Crystal  Space group  Functional  Volume [Å³/atom]
Nb4Fe4Sb3As  P-43m  DFT-PBEsol  16.5